First-principles data

Q: What does DFT-r2SCAN give for lautite (CuAsS) (Pnma)?
A: The shear elastic modulus is 35 GPa and the elastic modulus is 90 GPa.

Task: estimate the DFT-r2SCAN result for Ca2NiGe2 (C2/m).
Answer: shear elastic modulus 39 GPa and elastic modulus 96 GPa

Q: What does DFT-r2SCAN give for Hf4Zr6Ga3Sb3 (P-62m)?
A: The shear elastic modulus is 64 GPa and the elastic modulus is 164 GPa.

Task: estimate the DFT-r2SCAN result for NaCaTiTaO6 (Pc).
Answer: shear elastic modulus 95 GPa and elastic modulus 237 GPa

Task: estimate the DFT-r2SCAN result for PrAgGe (P63mc).
Answer: shear elastic modulus 44 GPa and elastic modulus 112 GPa

Task: estimate the r2SCAN+U result for AgMnF4 (P21/c).
Answer: shear elastic modulus 22 GPa and elastic modulus 59 GPa

Task: estimate the DFT-r2SCAN result for Tm4Ga3Si (Pmm2).
Answer: shear elastic modulus 57 GPa and elastic modulus 140 GPa

Task: estimate the DFT-r2SCAN result for LiRh2Al (Fm-3m).
Answer: shear elastic modulus 78 GPa and elastic modulus 202 GPa